Simulation summary

[r2SCAN] CuAl in P21/m: shear modulus = 66.9 GPa, Young's modulus = 169 GPa, Poisson ratio = 0.27, density = 5.55 g/cm³, hydrostatic bulk modulus = 118 GPa, universal anisotropy index = 0.63 [observed: CuAl (body-centred orthorhombic): Young's modulus = 138 GPa; CuAl (body-centered orthorhombic): density = 5.13 g/cm³]
[r²SCAN+rVV10] C14H26N2O8 in C2: shear modulus = 10.3 GPa, Young's modulus = 26.5 GPa, Poisson ratio = 0.29, density = 1.42 g/cm³, hydrostatic bulk modulus = 19.6 GPa, universal anisotropy index = 1.2
[r2SCAN] Y2Ir2Al in C2/c: shear modulus = 38.4 GPa, Young's modulus = 104 GPa, Poisson ratio = 0.36, density = 9.61 g/cm³, hydrostatic bulk modulus = 123 GPa, universal anisotropy index = 0.37
[r2SCAN] Pd9Cu2Ag in P4/mmm: shear modulus = 50.1 GPa, Young's modulus = 137 GPa, Poisson ratio = 0.37, density = 11.3 g/cm³, hydrostatic bulk modulus = 171 GPa, universal anisotropy index = 1.2
[r2SCAN] CaAuSb in P63/mmc: shear modulus = 27.6 GPa, Young's modulus = 71.6 GPa, Poisson ratio = 0.30, density = 7.75 g/cm³, hydrostatic bulk modulus = 51.3 GPa, universal anisotropy index = 1.0
[r2SCAN] Y3Mg2Rh3Zn in Amm2: shear modulus = 34.2 GPa, Young's modulus = 91.4 GPa, Poisson ratio = 0.33, density = 6.38 g/cm³, hydrostatic bulk modulus = 91.6 GPa, universal anisotropy index = 0.51
[r2SCAN] Mg4Pd7Si6 in Im-3m: shear modulus = 72.1 GPa, Young's modulus = 182 GPa, Poisson ratio = 0.26, density = 6.44 g/cm³, hydrostatic bulk modulus = 127 GPa, universal anisotropy index = 0.01
[r2SCAN] Ho2FeGa8 in P4/mmm: shear modulus = 52.9 GPa, Young's modulus = 130 GPa, Poisson ratio = 0.23, density = 8.04 g/cm³, hydrostatic bulk modulus = 80.7 GPa, universal anisotropy index = 0.06
[r2SCAN] K7SrLu2B15O30 in R32: shear modulus = 19.3 GPa, Young's modulus = 51.6 GPa, Poisson ratio = 0.34, density = 2.99 g/cm³, hydrostatic bulk modulus = 52.6 GPa, universal anisotropy index = 6.0
[r2SCAN] CaNiRuGe2 in I-4m2: shear modulus = 63.4 GPa, Young's modulus = 159 GPa, Poisson ratio = 0.25, density = 6.69 g/cm³, hydrostatic bulk modulus = 106 GPa, universal anisotropy index = 0.17
[r2SCAN] FeRh5Zn2 in I4/mmm: shear modulus = 94.0 GPa, Young's modulus = 246 GPa, Poisson ratio = 0.31, density = 10.8 g/cm³, hydrostatic bulk modulus = 215 GPa, universal anisotropy index = 1.1
[r²SCAN+rVV10] C11H10Cl2CuIN2S2 in P-1: shear modulus = 4.5 GPa, Young's modulus = 12.0 GPa, Poisson ratio = 0.33, density = 2.09 g/cm³, hydrostatic bulk modulus = 11.2 GPa, universal anisotropy index = 5.4
[r2SCAN] LaMgPd in P-62m: shear modulus = 20.9 GPa, Young's modulus = 56.4 GPa, Poisson ratio = 0.35, density = 6.21 g/cm³, hydrostatic bulk modulus = 62.4 GPa, universal anisotropy index = 0.42
[r²SCAN+rVV10] Cd4Te2SeS in I-42m: shear modulus = 14.0 GPa, Young's modulus = 38.4 GPa, Poisson ratio = 0.37, density = 5.56 g/cm³, hydrostatic bulk modulus = 49.5 GPa, universal anisotropy index = 1.0
[r2SCAN] ScCd3 in P63/mmc: shear modulus = 28.5 GPa, Young's modulus = 75.2 GPa, Poisson ratio = 0.32, density = 7.52 g/cm³, hydrostatic bulk modulus = 69.7 GPa, universal anisotropy index = 0.51
[r2SCAN] LiCaAs in Pnma: shear modulus = 36.5 GPa, Young's modulus = 86.6 GPa, Poisson ratio = 0.18, density = 3.30 g/cm³, hydrostatic bulk modulus = 43.7 GPa, universal anisotropy index = 0.77
[r²SCAN+rVV10] Ba2BiAlS5 in Cmc21: shear modulus = 23.8 GPa, Young's modulus = 61.2 GPa, Poisson ratio = 0.28, density = 4.67 g/cm³, hydrostatic bulk modulus = 46.8 GPa, universal anisotropy index = 0.72
[r2SCAN] ZrTi2NiPd3As4 in Pm: shear modulus = 58.6 GPa, Young's modulus = 154 GPa, Poisson ratio = 0.32, density = 7.82 g/cm³, hydrostatic bulk modulus = 138 GPa, universal anisotropy index = 0.18
[r2SCAN] chromium metal in Im-3m: shear modulus = 122 GPa, Young's modulus = 265 GPa, Poisson ratio = 0.09, density = 6.65 g/cm³, hydrostatic bulk modulus = 107 GPa, universal anisotropy index = 0.12 [observed: shear modulus = 115 GPa (bcc, polycrystal), Young's modulus = 279 GPa (293 K), Poisson's ratio = 0.21 (isotropic), density = 7.15 g/cm³ (bcc, 293 K), bulk modulus = 160 GPa (bcc)]
[r2SCAN] ZnMnCr4Se8 in F-43m: shear modulus = 33.0 GPa, Young's modulus = 86.6 GPa, Poisson ratio = 0.31, density = 5.36 g/cm³, hydrostatic bulk modulus = 76.5 GPa, universal anisotropy index = 0.29
[r²SCAN+rVV10] Y2SnAs in Cmcm: shear modulus = 46.0 GPa, Young's modulus = 115 GPa, Poisson ratio = 0.25, density = 5.93 g/cm³, hydrostatic bulk modulus = 76.0 GPa, universal anisotropy index = 0.95
[r2SCAN] LaPdCuAl5 in Imm2: shear modulus = 58.8 GPa, Young's modulus = 147 GPa, Poisson ratio = 0.25, density = 5.10 g/cm³, hydrostatic bulk modulus = 99.2 GPa, universal anisotropy index = 0.13
[r2SCAN] Pt5Sn in Cmmm: shear modulus = 52.6 GPa, Young's modulus = 147 GPa, Poisson ratio = 0.40, density = 19 g/cm³, hydrostatic bulk modulus = 237 GPa, universal anisotropy index = 0.56
[r²SCAN+rVV10] platinum sesquisulfide in R-3m: shear modulus = 38.7 GPa, Young's modulus = 95.3 GPa, Poisson ratio = 0.23, density = 8.97 g/cm³, hydrostatic bulk modulus = 39.3 GPa, universal anisotropy index = 3.5